DFT results

* Mo(110) (clean surface), reaction Hf(NMe2)4 → C8H23HfN4* + H* (by C-H scission; Hf(NMe2)4 = tetrakis(dimethylamido)hafnium) at a full inhibitor layer of acetylacetone (enol) (bound by Hacac → C5H7O2* + ½ H2; 3.3 per nm²), lateral cell area 1.54 nm², under 10 Pa of gas: transition-state theory on optB88-vdW//r2SCAN+rVV10 (remark: not checked against measurements; a product has no bond to the surface, and might desorb; assumes that the H is carried off; with estimated vibrations) common logarithm of the net per-site reaction rate in s⁻¹ at 150 °C, competition from other reactions ignored -21.4, common logarithm of the net per-site reaction rate in s⁻¹ at 250 °C, competition from other reactions ignored -18.5, common logarithm of the net per-site reaction rate in s⁻¹ at 350 °C, competition from other reactions ignored -16.5
* CH<sub>3</sub>C(CH<sub>2</sub>)CH<sub>3</sub> on Ru(0001): RPBE//rev-vdW-DF2 (remark: the same calculation in rev-vdW-DF2 missed its lab check) E<sub>ad</sub> (negative = bound) -0.14 eV, formation energy ΔE<sub>f</sub> with respect to gaseous CH<sub>4</sub> and H<sub>2</sub> 3.53 eV
* clean TiC(100), reaction BuSH → C4H9S* + H* (by C-H scission; BuSH = butanethiol), A = 1.21 nm² per cell: r2SCAN+rVV10 Bader charge of the reacting H atom at the transition state 0.16 e
* isolated slab with 4 metal-atom layers built from bulk antipolar Pbca ZrO<sub>2</sub> in the (010) orientation, Miller indices referred to a 10.1 × 5.3 × 5.1 Å cell, clean surface: r2SCAN+rVV10 (remark: not checked against measurements) magnitude of the in-plane cation–anion polar displacement at the film center 0.153 Å, absolute value of the out-of-plane polar displacement u<sub>OOP</sub> (cations relative to anions, slab centre) 0.000 Å
* pair of neutral B and K atoms in vacuum, screened-to-unscreened ratio of the internuclear potential, for the lowest state found: scalar-relativistic r2SCAN (remark: not checked against measurements) interatomic screening function at 0.07 Å separation 0.622, interatomic screening function at 0.1 Å separation 0.527, interatomic screening function at 0.125 Å separation 0.464, interatomic screening function at 0.15 Å separation 0.414, interatomic screening function at 0.2 Å separation 0.335, interatomic screening function at 0.25 Å separation 0.271
* amorphous HfO<sub>2</sub> film on amorphous SiO<sub>2</sub>, interstitial H (charge +1; 5.7 Å into the amorphous SiO2 from the interface; nearest its centre are H at 0.0 Å, O at 1.0 Å and O at 1.9 Å) in a stack: PBEsol on HSE06 geometries (remark: atoms' shifts narrowly missed their lab check; one small model of the interface) average initial-state O 1s BE shift due to the defect for 3 atoms 3.0 Å from its center 0.81 eV, initial-state Si 2p BE with the defect minus that without it, for one atom 3.0 Å from the defect center 0.80 eV, initial-state O 1s BE with the defect minus that without it, for one atom 3.1 Å from the defect center 1.14 eV, initial-state Si 2p BE with the defect minus that without it, for one atom 3.2 Å from the defect center 0.78 eV, initial-state O 1s core-level shift (CLS) in binding energy due to the defect for a single atom at 3.2 Å from its centre (lower in value of 2 inequivalent sites there) 0.53 eV, initial-state ΔBE(O 1s) due to the defect (single atom, higher ΔBE of 2 site types 3.2 Å from defect center) 1.16 eV
* freestanding (101)-oriented Hf<sub>0.5</sub>Zr<sub>0.5</sub>O<sub>2</sub> thin film 8 cation layers thick, cut from the ferroelectric orthorhombic Pca2_1 phase, polar axis c, Hf and Zr in alternate planes, at -3% biaxial strain, bare, faces named by its polarization as cut: HSE06 on r2SCAN+rVV10 geometries (remark: not checked against measurements) energy of the corresponding bulk at the same strain with respect to unstrained monoclinic (P21/c) bulk 144.8 meV per cation
* ordinary Zn–O bond in the vicinity of the interface of amorphous HfO<sub>2</sub> on amorphous In<sub>3</sub>GaZn<sub>2</sub>O<sub>8</sub>, 0.9 Å into the amorphous HfO2 from interface 1, total charge 0, reaction: among the atoms of Zn-O + HF, a step that breaks O-H and Hf-O and forms Zn-O, O-Hf and O-H: HISS (remark: one path at one site in one model; a more direct path may be much lower; more than one step, with one saddle converged; not checked against measurements) forward reaction barrier 1.27 eV, barrier height for the reverse reaction 1.89 eV